CdAs (P63/mmc) / PBE / cell volume per atom 23 Å^3/atom
ordered Sc₀.₅In₀.₅N (R-3m), +2.4% (0001) biaxial strain / PET-OMAD-S (machine-learned potential) / cell volume per atom 12 Å^3/atom
GaB2PAs2 (P3m1) / MACE-MPA-0 (machine-learned potential) / cell volume per atom 16 Å^3/atom
Mo1 Si1 Y1 (P4/nmm) / PBEsol / cell volume per atom 19 Å^3/atom
Al2 C1 Hf4 N1 (P-3m1) / PBEsol / cell volume per atom 16 Å^3/atom
Al3 C5 Zr3 (P6₃/mmc), +3% strain applied along the [0001] axis / PBEsol / cell volume per atom 12 Å^3/atom
Pb3 Si2 Sn3 (P3m1), +2% strain applied along the [1-100] axis / PBE / cell volume per atom 35 Å^3/atom
Al2 N1 P1 (P3m1) / RPBE / cell volume per atom 15 Å^3/atom